DFT results

With GGA-PBEsol, we obtain for GeSn3O8 (space group C2/m) a cell volume per atom of 11.5 Å³ per atom.
Calculations on HgZn₃Se₂Te₂ (space group P3m1, #156) ([112̄0] axis strained by +3%, remaining dimensions unchanged) with SevenNet-0+D3(BJ) (machine-learned potential) yield a lowest q = 0 optical phonon frequency ν_opt (minus sign if imaginary) of 23.72 cm⁻¹.
Calculations on NbRu₂Pt (space group P4/mmm, #123) (under +2.25% shear between [100] and [001]) with r²SCAN (remark: without LO-TO splitting) yield a highest phonon wavenumber at q = 0 (without LO–TO splitting) of 216 cm⁻¹.
Calculations on Nb₆RuSn (space group Pm3̄, #200) with GGA-PBEsol yield a cell volume per atom of 17.4 Å³ per atom.
With HSE, we obtain for InBiOTe (space group Cmme, #67) (P = 1.5 GPa) (remark: without LO-TO splitting) a highest phonon wavenumber at q = 0 (without LO–TO splitting) of 379 cm⁻¹.
Calculations on antiperovskite Ca3SnO (space group Pm-3m) (+0.75% biaxial strain in the (111) plane) with rSCAN (remark: doubtful: the gap is so narrow that the bands may be crossed or inverted) yield a computed minimum direct energy gap of 0.091 eV.
With MACE-MPA-0 (machine-learned potential), we obtain for Sc₃AlO (space group P6₃/mmc, #194) a stiffness matrix element C44 of 37.97 GPa, a VRH Poisson's ratio of 0.242, a longitudinal wave velocity of the polycrystalline aggregate of 6.746 km s⁻¹, a polycrystalline shear wave velocity of 3.934 km s⁻¹ and a Debye temperature derived from elastic moduli of 502.4 K.
With GGA-PBEsol, we obtain for V₃W₂Al (space group P4/mmm, #123) an intrinsic resistivity at 300 K of 32.7 μΩ·cm.